DFT results

Calculations on TiTa5Ge3 [R3, no. 146] (+0.8% (0001) biaxial strain) with SG4 yield an average DOS within approximately ±0.2 eV of the Fermi level of 0.468 states/eV per atom.
Calculations on MnFe3PtNi3 [Cm, no. 8] (+1.2% [010]/[001] shear strain) with hybrid DFT (HSE06) (remark: not the ground state) yield an average DOS within approximately ±0.2 eV of the Fermi level of 0.360 states/eV per atom, a spin polarization near the Fermi level of -46.05 % and a max. atomic spin moment ms of 3.870 μB.